Computed values

Within scalar-relativistic Hartree-Fock, a single gas-phase pair of neutral Ar and Xe atoms (lowest state found, E(AB) − E(A) − E(B)) (remark: the same calculation in r2SCAN missed its lab check on noble gases' repulsion below 80 eV) is found to have an interaction energy ΔE_int at 1.2 Å of 98.97 eV, an interaction energy ΔE_int at 1.3 Å of 71.10 eV, an interaction energy ΔE_int at 1.4 Å of 51.60 eV, an interaction energy ΔE_int at 1.5 Å of 38.44 eV, an interaction energy ΔE_int at 1.6 Å of 29.27 eV and an interaction energy ΔE_int at 1.8 Å of 17.30 eV.
a single gas-phase pair of neutral Na and Ca atoms (lowest state found, E(AB) − E(A) − E(B)) was studied in scalar-relativistic ωB97M-V (remark: not checked against measurements), where its interaction energy ΔE_int at 0.4 Å equals 1038.8 eV, its interaction energy ΔE_int at 0.45 Å equals 763.4 eV, its interaction energy ΔE_int at 0.5 Å equals 559.2 eV, its interaction energy ΔE_int at 0.6 Å equals 316.2 eV, its interaction energy ΔE_int at 0.7 Å equals 193.2 eV and its interaction energy ΔE_int at 0.8 Å equals 126.8 eV.